A 2D form of VS$_{2}$ (vanadium(IV) sulfide) [No. 164] (layer count 3) was studied in LDA (VWN), where its density of states within about 0.2 eV of the Fermi level equals 0.676 states/eV per atom.
Within GGA-PBE, the (100) surface plane of HfTiGe$_{2}$Si$_{2}$ [No. 5] (4.4 Å slab) is found to have a density of states within about 0.2 eV of the Fermi level of 0.663 states/eV per atom.
Within WC, the (100) surface of HfSiTe [P4/nmm] (3.7 Å film) is found to have a density of states within about 0.2 eV of the Fermi level of 0.847 states/eV per atom.
Within GGA-PBE, MnCo [No. 187] is found to have a density of states within about 0.2 eV of the Fermi level of 1.311 states/eV per atom and a mean Fermi velocity of 3.164 10⁵ m/s.